Simulation summary

Calculations on a neutral H interstitial in Mn6N [C2/m] (28-atom cell, Mn-rich) with DFT (PBEsol) (remark: doubtful: the cells may be in different spin or electronic states, so their differences needn't come from the stated change) yield a defect formation energy of 0.2 eV.
With r²SCAN-L, we obtain for neutral lanthanum on the gallium site in LaIr$_{2}$Ga$_{2}$ [I4/mmm] (25-atom host supercell, chemical potentials taken from the elemental phases) (remark: doubtful: it includes the strain energy of another functional's geometry) a defect formation energy of 2.3 eV.
With HSE06 hybrid DFT, we obtain for a neutral Nb-on-Ta antisite in TaNb4Si3 [C2/c] (32-atom cell, from the pure elements) (remark: doubtful: it includes the strain energy of another functional's geometry) a defect formation energy of -0.1 eV.
With rev-vdW-DF2, we obtain for a neutral bismuth vacancy (site 1 of 2) in NaRuBi$_{2}$O$_{6}$ [R3] (30-atom host supercell, chemical potentials taken from the elemental phases) (remark: doubtful: it includes the strain energy of another functional's geometry) a defect formation energy of 4.0 eV.